cubic perovskite LaAlO3 | GW (G0W0@r2SCAN) | calculated band gap 5.32 eV [expt.: LaAlO3 (perovskite): band gap 5.6 eV (d-state bandgap)]
tetragonal CaFe2As2 (calcium iron arsenide) in I4/mmm | r2SCAN | bulk modulus 62 GPa
tetragonal BaTa2O6 (barium tantalum oxide) in P4/mmm | r2SCAN | mean Bader charge (Ba) 1.58 e | mean Bader charge (Ta) 3.05 e | mean Bader charge (O) -1.28 e
orthorhombic intermetallic MgAl4 in Immm | r2SCAN | elastic constant (C11) 124 GPa | elastic constant (C12) 62.0 GPa | elastic constant (C13) 41.0 GPa | elastic constant (C22) 121 GPa | elastic constant (C23) 54.8 GPa | elastic constant (C33) 111 GPa